Simulation summary

formula	space group	case	theory	remark	formation energy E_f [eV]
ScInCS	No. 156	neutral indium vacancy defect, 36-atom host supercell, chemical potentials taken from the elemental phases	AM05	doubtful: it includes the strain energy of another functional's geometry	3.91
Bi5SbSeTe8	-	neutral Bi-on-Te antisite (site 2 of 8) in a sheet, 30-atom cell, from the pure elements	r²SCAN+D4	doubtful: it includes the strain energy of another functional's geometry	1.12
ordered Ge₀.₅Si₀.₅S₂	No. 82	neutral silicon-on-sulfur antisite defect, 30-atom host supercell, chemical potentials taken from the elemental phases	PET-MAD-S 1.6 (machine-learned potential)	-	3.25
Ta2NbC3	P-3m1	neutral C interstitial, 24-atom cell, from the pure elements	optB88-vdW	doubtful: it includes the strain energy of another functional's geometry	5.47